clean (100)-oriented TiN surface, reaction RuCpEt(CO)2 → Ru(C5H5)(CO)2* + Et* (RuCpEt(CO)2 = dicarbonyl(cyclopentadienyl)(ethyl)ruthenium) at a full inhibitor layer of aniline (bound by aniline → C6H6N* + ½ H2; 4.5 per nm²), less one molecule per cell,, 1.78 nm² supercell, gas pressure 10 Pa; transition-state theory on rev-vdW-DF2//r²SCAN+rVV10 (remark: not checked against measurements; the product can fall back, so it assumes a further step that takes 1 s; with estimated vibrations); log10 of net reaction events per site per second at 150 °C, disregarding competing reactions -20.7; log10 of net reaction events per site per second at 250 °C, disregarding competing reactions -19.6; log10 of net reaction events per site per second at 350 °C, disregarding competing reactions -18.8
bare Ru(0001) slab, reaction Hf(NMe2)4 → C8H23HfN4* + H* (by C-H scission; Hf(NMe2)4 = tetrakis(dimethylamido)hafnium) at a full inhibitor layer of 1-octanethiol (bound by OctSH → C8H17S* + ½ H2; 5.7 per nm²), 1.57 nm² supercell, gas pressure 10 Pa; transition-state theory on optB88-vdW//r²SCAN+rVV10 (remark: not checked against measurements; a structure isn't fully relaxed; from a constrained structure, not a true saddle; the final products' energy is unknown; the inhibitors move aside, over an unknown barrier; with estimated vibrations); log10 of net reaction events per site per second at 150 °C, disregarding competing reactions -71.5; log10 of net reaction events per site per second at 250 °C, disregarding competing reactions -59.1; log10 of net reaction events per site per second at 350 °C, disregarding competing reactions -50.7
amorphous SiO2 film surface with an areal OH density of 4.1/nm², reaction RuCpEt(CO)2 → Ru(C5H5)Et(CO)* + CO (RuCpEt(CO)2 = dicarbonyl(cyclopentadienyl)(ethyl)ruthenium) at a full inhibitor layer of bis(dimethylamino)dimethylsilane (bound by SiMe2(NMe2)2 + H* → SiC4H12N* + C2H7N; 2.1 per nm²), less one molecule per cell,, 1.45 nm² supercell, gas pressure 10 Pa; transition-state theory on HSE06-D3(BJ)//r²SCAN+rVV10 (remark: not checked against measurements; a product has no bond to the surface, and might desorb; from a constrained structure, not a true saddle; one patch of a glass that a learned potential made; the reference layer relaxed to a lower form; the slab has a lower form; with estimated vibrations); log10 of net reaction events per site per second at 150 °C, disregarding competing reactions -22.8; log10 of net reaction events per site per second at 250 °C, disregarding competing reactions -18.6; log10 of net reaction events per site per second at 350 °C, disregarding competing reactions -15.8
amorphous HfO2 film surface with an areal OH density of 6.7/nm², reaction HfCl4 → HfCl3* + Cl* at a full inhibitor layer of 1-hexyne (bound by BuCCH + OH* → C6H9* + H2O; 5.0 per nm²), less one molecule per cell,, 1.19 nm² supercell, gas pressure 10 Pa; transition-state theory on ωB97M-V//r²SCAN+rVV10 (remark: not checked against measurements; from a constrained structure, not a true saddle; one patch of a glass that a learned potential made; the product can fall back, so it assumes a further step that takes 1 s; the top may be a constrained point on the way into the layer; with estimated vibrations); log10 of net reaction events per site per second at 150 °C, disregarding competing reactions 1.8; log10 of net reaction events per site per second at 250 °C, disregarding competing reactions 1.3; log10 of net reaction events per site per second at 350 °C, disregarding competing reactions -0.1
NH2/H-terminated Si(100)-(2×1) (one of each per dimer, all NH2 on the same side of the dimer row), reaction N-H* + HfCp(NMe2)3 → N-Hf(C5H5)(NMe2)2* + HNMe2 (HfCp(NMe2)3 = (cyclopentadienyl)tris(dimethylamido)hafnium), 1.18 nm² supercell, gas pressure 10 Pa; transition-state theory on rev-vdW-DF2//r²SCAN+rVV10 (remark: this method missed its lab check on sticking probabilities); log10 of net reaction events per site per second at 150 °C, disregarding competing reactions -3.8; log10 of net reaction events per site per second at 250 °C, disregarding competing reactions -4.0; log10 of net reaction events per site per second at 350 °C, disregarding competing reactions -4.2; log10 of net reaction events per site per second at 450 °C, disregarding competing reactions -4.3
bare Co(0001), reaction Co(CO)3(NO) → Co(CO)2(NO)* + CO*, 0.84 nm² cell, gas at 10 Pa; transition-state theory on optB88-vdW//r²SCAN+rVV10 (remark: r2SCAN+rVV10 missed its lab check on sticking probabilities; the product can fall back, so it assumes a further step that takes 1 s); log10 of net reaction events per site per second at 150 °C, disregarding competing reactions 0.5; log10 of net reaction events per site per second at 250 °C, disregarding competing reactions 0.5; log10 of net reaction events per site per second at 350 °C, disregarding competing reactions 0.4; log10 of net reaction events per site per second at 450 °C, disregarding competing reactions 0.4
amorphous Ta2O5 film surface with an areal OH density of 4.7/nm², reaction O-H* + MoCp2H2 → O-MoH2(C5H5)* + CpH (MoCp2H2 = bis(cyclopentadienyl)dihydridomolybdenum), 1.27 nm² supercell, gas pressure 10 Pa; transition-state theory on r²SCAN+rVV10 (remark: this method missed its lab check on sticking probabilities; one patch of a glass that a learned potential made; the slab has a lower form; with estimated vibrations); log10 of net reaction events per site per second at 150 °C, disregarding competing reactions -10.8; log10 of net reaction events per site per second at 250 °C, disregarding competing reactions -8.1; log10 of net reaction events per site per second at 350 °C, disregarding competing reactions -6.9; log10 of net reaction events per site per second at 450 °C, disregarding competing reactions -6.0
bare W(110), reaction Hf(NMe2)4 → Hf(NMe2)3* + NMe2* (Hf(NMe2)4 = tetrakis(dimethylamido)hafnium) at a full inhibitor layer of tris(dimethylamino)(methyl)silane (bound by SiMe(NMe2)3 → SiC5H15N2* + C2H6N*; 1.3 per nm²), 1.48 nm² cell, gas at 10 Pa; transition-state theory on optB88-vdW//r²SCAN+rVV10 (remark: not checked against measurements; the inhibitors move aside, over an unknown barrier; the product can fall back, so it assumes a further step that takes 1 s; with estimated vibrations); log10 of net reaction events per site per second at 150 °C, disregarding competing reactions -33.0; log10 of net reaction events per site per second at 250 °C, disregarding competing reactions -30.5; log10 of net reaction events per site per second at 350 °C, disregarding competing reactions -28.7
H-terminated 4H-SiC(0001) (one H per surface Si atom), reaction Si-H* + Hf(MeCp)2Me(OMe) → Si-Me* + HfH(MeCp)2(OMe) (Hf(MeCp)2Me(OMe) = methoxo(methyl)bis(methylcyclopentadienyl)hafnium), 0.98 nm² supercell, gas pressure 10 Pa; transition-state theory on HSE06-D3(BJ)//r²SCAN+rVV10 (remark: r2SCAN+rVV10 missed its lab check on sticking probabilities; a lower path may exist; on the hexagonally stacked one of this polytype's two terraces; with estimated vibrations); log10 of net reaction events per site per second at 150 °C, disregarding competing reactions -24.5; log10 of net reaction events per site per second at 250 °C, disregarding competing reactions -20.6; log10 of net reaction events per site per second at 350 °C, disregarding competing reactions -18.0; log10 of net reaction events per site per second at 450 °C, disregarding competing reactions -16.1
bare Cu(111), reaction [C6H6N]* + Si(NCO)4 → NCO* + [C6H6N]Si(NCO)3 at a full inhibitor layer of aniline (bound by aniline → C6H6N* + ½ H2; 5.4 per nm²), less one molecule per cell,, 1.48 nm² cell, gas at 10 Pa; transition-state theory on r²SCAN+rVV10 (remark: not checked against measurements; a higher saddle may lie on the way; a lower path may exist; an inhibitor lifts off the surface, over an unknown barrier; an unconfirmed saddle; its electronic state is in doubt; the true top may be higher; with estimated vibrations); log10 of net reaction events per site per second at 150 °C, disregarding competing reactions -13.8; log10 of net reaction events per site per second at 250 °C, disregarding competing reactions -11.6; log10 of net reaction events per site per second at 350 °C, disregarding competing reactions -10.0
bare Rh(111) slab, reaction MoCl5 → MoCl4* + Cl* at a full inhibitor layer of butanethiol (bound by BuSH → C4H9S* + ½ H2; 7.0 per nm²), 0.99 nm² supercell, gas pressure 10 Pa; transition-state theory on rev-vdW-DF2//r²SCAN+rVV10 (remark: not checked against measurements; a structure isn't fully relaxed; a surface atom is drawn up, over an unknown barrier; from a constrained structure, not a true saddle; its electronic state is in doubt; r2SCAN+rVV10's magnetism here may be an artefact; the adsorbed precursor is ionized, so this holds only at about one per cell; the final products' energy is unknown; with estimated vibrations); log10 of net reaction events per site per second at 250 °C, disregarding competing reactions -41.0; log10 of net reaction events per site per second at 400 °C, disregarding competing reactions -32.1; log10 of net reaction events per site per second at 550 °C, disregarding competing reactions -26.5
bare Mo(110) slab, reaction [C4H9O3P]H* + MoF6 → [C4H9O3P]MoF5* + HF at a full inhibitor layer of butylphosphonic acid (bound by BuPO3H2 → PC4H10O3* + ½ H2; 5.9 per nm²), 1.54 nm² supercell, gas pressure 10 Pa; transition-state theory on r²SCAN+rVV10 (remark: not checked against measurements; each molecule is taken to wait as the bound ion; from a constrained structure, not a true saddle; its electronic state is in doubt; the adsorbed precursor is ionized, so this holds only at about one per cell; the final products' energy is unknown; with estimated vibrations); log10 of net reaction events per site per second at 250 °C, disregarding competing reactions -29.0; log10 of net reaction events per site per second at 400 °C, disregarding competing reactions -20.7; log10 of net reaction events per site per second at 550 °C, disregarding competing reactions -16.7
hydroxylated wurtzite ZnO(0001) (5.6 bridging OH/nm²), reaction [C6H6N]* + MoO2Cl2 → Cl* + [C6H6N]MoO2Cl at a full inhibitor layer of aniline (bound by aniline + OH* → C6H6N* + H2O; 4.9 per nm²), less one molecule per cell,, 1.44 nm² supercell, gas pressure 10 Pa; transition-state theory on r²SCAN+rVV10 (remark: not checked against measurements; an unconfirmed saddle; the polar slab has an unscreened field; with estimated vibrations); log10 of net reaction events per site per second at 250 °C, disregarding competing reactions 3.2; log10 of net reaction events per site per second at 400 °C, disregarding competing reactions 2.2; log10 of net reaction events per site per second at 550 °C, disregarding competing reactions 1.5
amorphous Al2O3 film surface with an areal OH density of 7.2/nm², reaction O-[C3H9Si]* + AlMe2(OiPr) → O-AlMe(OiPr)* + [C3H9Si]Me (AlMe2(OiPr) = isopropoxodimethylaluminium) at a full inhibitor layer of (dimethylamino)trimethylsilane (bound by SiMe3(NMe2) + H* → SiC3H9* + C2H7N; 2.7 per nm²), 1.11 nm² supercell, gas pressure 10 Pa; transition-state theory on HSE06-D3(BJ)//r²SCAN+rVV10 (remark: not checked against measurements; one patch of a glass that a learned potential made; the slab has a lower form; with estimated vibrations); log10 of net reaction events per site per second at 150 °C, disregarding competing reactions -7.2; log10 of net reaction events per site per second at 250 °C, disregarding competing reactions -6.7; log10 of net reaction events per site per second at 350 °C, disregarding competing reactions -6.3
clean NiSi(010) (Pnma setting, b the shortest axis), reaction Ru(dmbd)(CO)3 → C9H9O3Ru* + H* (by C-H scission; Ru(dmbd)(CO)3 = tricarbonyl(2,3-dimethylbutadiene)ruthenium), 1.13 nm² supercell, gas pressure 10 Pa; transition-state theory on rev-vdW-DF2//r²SCAN+rVV10 (remark: this method missed its lab check on sticking probabilities; a lower path may exist; a lower, reacted state exists; assumes that the H is carried off; includes a rearrangement of the surface; the slab has a lower form); log10 of net reaction events per site per second at 150 °C, disregarding competing reactions 0.7; log10 of net reaction events per site per second at 250 °C, disregarding competing reactions 2.4; log10 of net reaction events per site per second at 350 °C, disregarding competing reactions 1.6; log10 of net reaction events per site per second at 450 °C, disregarding competing reactions 0.9
amorphous Si3N4 with 4.3 NH2 and 4.3 NH per nm², reaction [C5H7O2]* + Ru(cymene)(chd) → [C5H7O2]Ru(cymene)* + chd (Ru(cymene)(chd) = (1,3-cyclohexadiene)(p-cymene)ruthenium) at a full inhibitor layer of acetylacetone (enol) (bound by Hacac + NH2* → C5H7O2* + NH3; 3.4 per nm²), 1.16 nm² cell, gas at 10 Pa; transition-state theory on r²SCAN+rVV10 (remark: not checked against measurements; its edge-sharing tetrahedra may be unusually reactive; no saddle was found; one patch of a glass that a learned potential made; the products lie above the transition state; the slab has a lower form; with estimated vibrations); log10 of net reaction events per site per second at 150 °C, disregarding competing reactions -23.8; log10 of net reaction events per site per second at 250 °C, disregarding competing reactions -19.0; log10 of net reaction events per site per second at 350 °C, disregarding competing reactions -15.7